Calculated properties

ordered Sr₀.₇₅Ca₀.₂₅Ge₂ (No. 155), (11-23) facet | r²SCAN | surface energy γ 0.64 J m⁻²
CdBeSe₂ (No. 122), temperature: 600, bands: hse06, carriers: electrons, doping: 19 | perturbation theory (r2SCAN) | electronic relative permittivity ε_el provided to AMSET 6.1
TaCo₃Ga₂ (No. 164), (11-20) facet | GGA-PBEsol | surface energy γ 2.07 J m⁻²
KScS₂ (No. 194) | HSE | calculated min. direct gap 3.71 eV
BaPd₂Sn (No. 62) | r2SCAN, from the optical spectrum | plasma frequency of the Drude term 3.15 eV
ordered CdSe₀.₈S₀.₂ (No. 156) | DD-RSH-CAM with spin-orbit coupling | calculated E_g 1.96 eV
hexagonal antiperovskite Ba₃SbN | phonons at Γ and the response to a field (r2SCAN+rVV10) | static dielectric constant ε_s (AMSET input) 32.5 | effective polar phonon frequency in energy units 25 meV
rock-salt ScC (Fm-3m) | r²SCAN | density ρ 3.69 g/cm^3 | signed distance to the hull of all other phases (positive above) 345 meV/atom | atomisation energy per atom 6.07 eV per atom | total DOS at the Fermi energy 0.68 per eV per atom; vs measured: density 3.59 g/cm³